Computed values

Li₃CeBi₂ (P3̄m1), -0.75% biaxial strain in the (10-10) plane
functional: r2SCAN+SOC
largest spin moment on one atom: 1.012 μB
largest orbital moment on one atom, in size: 0.226 μB

B₃GaAs₄ (P3m1), on the lattice of B3GaP4
functional: HSE
density of states within about 0.2 eV of the Fermi level: 0.073 states/eV per atom

Ge₇Si₃ (R3m), +2.4% biaxial strain in the (11-20) plane
functional: r²SCAN
lowest optical phonon at the zone centre (negative if imaginary): 54.84 cm⁻¹

Lu₂PbF₂ (R3̄m)
functional: HSE06+D3(BJ)
density of states within about 0.2 eV of the Fermi level: 0.441 states/eV per atom

Cd₅S₂Se₂Te (Imm2)
functional: Stillinger-Weber (force field)
remark: without LO-TO splitting
highest zone-center phonon: 366 cm-1

CO₂ (Pnma), at 1 GPa
functional: M06-2X
calculated smallest direct gap: 11.16 eV

SrIrZn₂ (Cm)
functional: HSE
calculated band gap: 0.0 eV

InZrTe (P4/nmm)
functional: AM05
density of states within about 0.2 eV of the Fermi level: 0.554 states/eV per atom

V₂Co (I4/mcm)
functional: HSE
elastic constant C33: 417.9 GPa
elastic constant C44: 75.51 GPa
Poisson's ratio (Hill average): 0.398
longitudinal speed of sound in a polycrystal: 6.460 km/s
transverse speed of sound in a polycrystal: 2.662 km/s
elastic Debye temperature: 389.9 K

Pb₄CoCuAg₂N₂ (I4/mmm)
functional: GGA-PBEsol
bulk modulus: 80 GPa

TaCr₂Mn (F4̄3m)
functional: optB88-vdW
lowest optical phonon at the zone centre (negative if imaginary): 204.3 cm⁻¹

SrPtO3 (Cmcm)
functional: LDA
volume: 12 Å³/atom

TiPtPdZn (I4̄m2)
functional: BLYP
density of states within about 0.2 eV of the Fermi level: 0.733 states/eV per atom
mean Fermi velocity: 1.752 10⁵ m/s

MnSe2 (P63/mmc)
functional: rVV10
remark: not the ground state; doubtful: it relaxed to a cell whose proportions differ from the given one's by over 8%
density of states within about 0.2 eV of the Fermi level: 0.741 states/eV per atom
spin polarisation near the Fermi level: 43.84 %
largest spin moment on one atom: 1.413 μB
observed: MnSe2 (pyrite, Pa-3): ordered moment = 5 μB (for Mn)

HgSnSe (P3m1)
functional: r²SCAN
bulk modulus: 24 GPa

NaHg₂AlS₄ (I4̄2m)
functional: HSE
formation energy: -0.8 eV/atom

MgYNi₂Bi₂ (P3̄m1)
functional: PET-OMat-S (machine-learned potential)
remark: without LO-TO splitting
highest zone-center phonon: 229 cm-1

InAlP₂ (I4̄2d), -3% biaxial strain in the (001) plane
functional: rVV10
lowest optical phonon at the zone centre (negative if imaginary): 77.84 cm⁻¹

Mg2Zn3S4Te (R3m)
functional: GGA-PBEsol
remark: doubtful
lattice thermal conductivity along the c axis at 300 K: 1.971 W/(m K)

Rh₃Cd (P6₃/mmc)
functional: GGA-PBEsol
resistivity at 300 K: 30 μΩ cm

Sc₄Co (I4/m), +0.5% biaxial strain in the (100) plane
functional: GGA-PBEsol
density of states within about 0.2 eV of the Fermi level: 1.212 states/eV per atom
energy relative to the unstrained cell: 0.237 meV/atom
mean in-plane stress, positive in tension: 0.393 GPa

K4Na3LiS2Se2 (Fmm2)
functional: PET-OMAD-S (machine-learned potential)
formation energy: -1.1 eV/atom

WNi₃Cu₂ (P4/mmm), on the lattice of WNi3Zn2
functional: r²SCAN
density of states within about 0.2 eV of the Fermi level: 0.797 states/eV per atom
Drude plasma energy (mean over directions): 4.787 eV
Drude plasma energy (in the basal plane): 4.908 eV
Drude plasma energy (along c): 4.537 eV
resistivity times mean free path, ρλ (mean over directions): 8.960 10⁻¹⁶ Ω m²
resistivity times mean free path, ρλ (in the basal plane): 8.683 10⁻¹⁶ Ω m²

Hf₂ZrTiSi₂ (Fmm2)
functional: TM
formation energy: -0.8 eV/atom